Calculated properties

Ta4NbW (space group P4/mmm), (110) surface, 4.6 Å film by HSE06 => calculated band gap 0.0 eV
Mg2Si2PAs3 (space group P1) by r2SCAN => calculated band gap 1.5 eV
AlTiSiN (space group P6_3mc) by LDA => calculated band gap 0.0 eV
BaCuZn2(11-20) surface (space group R3m), 8.6 Å film by PBEsol => calculated band gap 0.0 eV